| compound | symmetry | measured | theory | result |
|---|---|---|---|---|
| GeV2O6 | P42/mnm | - | r²SCAN+U | ρ 5.18 g/cm³; energy above the lowest-energy combination of other phases 2 meV atom⁻¹ |
| Ba$_3$ZnO | Pnma | - | r²SCAN | ρ 5.10 g/cm³; energy above the lowest-energy combination of other phases 29 meV atom⁻¹; cohesive energy (E$_{coh}$) 3.25 eV/atom; DOS at the Fermi level 0.41 per eV per atom |
| La$_3$SnO$_2$ | I4/mmm | - | r²SCAN+rVV10 | ρ 6.69 g/cm³; energy above the lowest-energy combination of other phases 14 meV atom⁻¹; cohesive energy (E$_{coh}$) 6.09 eV/atom; DOS at the Fermi level 0.35 per eV per atom |
| Rh$_2$CoSb | I4/mmm | - | r²SCAN | ρ 10.88 g/cm³; energy above the lowest-energy combination of other phases 123 meV atom⁻¹; cohesive energy (E$_{coh}$) 4.70 eV/atom; DOS at the Fermi level 0.61 per eV per atom |
| Ba$_2$Cu | R3m | - | vdW-DF-cx | ρ 4.43 g/cm³; energy above the lowest-energy combination of other phases 145 meV atom⁻¹; DOS at the Fermi level 1.34 per eV per atom |
| GeSi$_5$C$_6$ | P31m | - | r²SCAN+rVV10 | ρ 3.74 g/cm³; energy above the lowest-energy combination of other phases 62 meV atom⁻¹; cohesive energy (E$_{coh}$) 6.41 eV/atom |
| CrMoO6 | P-1 | - | r²SCAN+rVV10 | ρ 4.27 g/cm³; energy above the lowest-energy combination of other phases 63 meV atom⁻¹; cohesive energy (E$_{coh}$) 5.19 eV/atom |
| Zr$_8$Ge$_8$Sb$_2$AsTe$_5$ | Pmm2 | - | r²SCAN | ρ 7.07 g/cm³; energy above the lowest-energy combination of other phases 19 meV atom⁻¹; cohesive energy (E$_{coh}$) 4.81 eV/atom; DOS at the Fermi level 0.22 per eV per atom |
| ZnSn2Sb | I-42d | - | r²SCAN+rVV10 | ρ 5.62 g/cm³; energy above the lowest-energy combination of other phases 167 meV atom⁻¹; cohesive energy (E$_{coh}$) 2.73 eV/atom; DOS at the Fermi level 0.53 per eV per atom |
| InGa$_2$As$_3$ | Cmc2$_1$ | - | r²SCAN+rVV10 | ρ 5.47 g/cm³; energy above the lowest-energy combination of other phases 16 meV atom⁻¹; cohesive energy (E$_{coh}$) 3.38 eV/atom |
| ScWRu$_2$ | Fm$\bar{3}$m | - | r²SCAN | ρ 11.67 g/cm³; energy above the lowest-energy combination of other phases 105 meV atom⁻¹; cohesive energy (E$_{coh}$) 6.42 eV/atom; DOS at the Fermi level 0.77 per eV per atom |
| Ra$_2$ZrTaO$_6$ | P6$_3$/mmc | - | r²SCAN | ρ 8.99 g/cm³; energy above the lowest-energy combination of other phases 34 meV atom⁻¹; cohesive energy (E$_{coh}$) 6.63 eV/atom |
| Y2Th4SnSe12 | C2/m | - | r²SCAN | ρ 5.72 g/cm³; energy above the lowest-energy combination of other phases 80 meV atom⁻¹; cohesive energy (E$_{coh}$) 5.28 eV/atom |
| Zr$_{16}$InC$_8$Te$_7$ | P$\bar{6}$m2 | - | r²SCAN | ρ 7.30 g/cm³; energy above the lowest-energy combination of other phases 24 meV atom⁻¹; cohesive energy (E$_{coh}$) 6.32 eV/atom; DOS at the Fermi level 0.24 per eV per atom |
| ScNb$_3$O$_6$ | P6$_3$22 | - | r²SCAN | ρ 5.87 g/cm³; energy above the lowest-energy combination of other phases -42 meV atom⁻¹; cohesive energy (E$_{coh}$) 6.98 eV/atom |
| Ti5Rh8Ga3 | Cm | - | r²SCAN | ρ 9.27 g/cm³; cohesive energy (E$_{coh}$) 5.58 eV/atom; DOS at the Fermi level 0.351 per eV per atom |
| Heusler Ru$_2$TaGa | - | - | r²SCAN | ρ 12.93 g/cm³; energy above the lowest-energy combination of other phases -170 meV atom⁻¹; cohesive energy (E$_{coh}$) 6.50 eV/atom |
| Hf5ZrS8 | Pm | - | r²SCAN | ρ 7.69 g/cm³; energy above the lowest-energy combination of other phases 18 meV atom⁻¹; cohesive energy (E$_{coh}$) 6.12 eV/atom; DOS at the Fermi level 0.10 per eV per atom |
| TlNbSe$_2$ | P$\bar{6}$m2 | - | r²SCAN+rVV10 | ρ 7.67 g/cm³; cohesive energy (E$_{coh}$) 4.45 eV/atom; DOS at the Fermi level 0.484 per eV per atom |
| Sn(PO$_4$)F | C2/c | - | r²SCAN | ρ 4.21 g/cm³; energy above the lowest-energy combination of other phases -6 meV atom⁻¹; cohesive energy (E$_{coh}$) 4.99 eV/atom |
| Hf$_4$Si$_3$As$_5$ | P$\bar{4}$2m | - | r²SCAN | ρ 9.10 g/cm³; energy above the lowest-energy combination of other phases 8 meV atom⁻¹; cohesive energy (E$_{coh}$) 5.26 eV/atom; DOS at the Fermi level 0.27 per eV per atom |
| Na$_6$BaTi$_8$O$_{20}$ | R$\bar{3}$ | - | r²SCAN+U | ρ 3.87 g/cm³; energy above the lowest-energy combination of other phases 41 meV atom⁻¹ |
| Y2Be2SiO7 | P21 | Y2Be2SiO7 (P-421m): density = 4280 kg/m³ | r²SCAN | ρ 4.35 g/cm³; cohesive energy (E$_{coh}$) 6.75 eV/atom |
| KPb$_2$BiSe$_4$ | C2/m | - | r²SCAN+rVV10 | ρ 6.85 g/cm³; energy above the lowest-energy combination of other phases 11 meV atom⁻¹; cohesive energy (E$_{coh}$) 3.35 eV/atom |